theta-tantalum nitride [P-6m2], dilute point defect O_N | r2SCAN | dissolution enthalpy under solute-saturated conditions: 1.31 eV | ΔV: 0.4 Å³ per solute atom | strongest solute–vacancy binding energy among neighboring sites: 1.08 eV
ZrSn2 [Fddd], Cu in dilute solid solution | r2SCAN (remark: it replaces Sn) | dissolution enthalpy under solute-saturated conditions: 1.24 eV | ΔV: -6.2 Å³ per solute atom
Sc6In2O [Fm-3m], Sb in dilute solid solution | r2SCAN (remark: it replaces In) | dissolution enthalpy under solute-saturated conditions: 0.57 eV | ΔV: -1.4 Å³ per solute atom
Zr6RhTe2 [P-62m], dilute Co solute | r2SCAN (remark: it replaces Rh) | dissolution enthalpy under solute-saturated conditions: 0.02 eV | ΔV: -5.1 Å³ per solute atom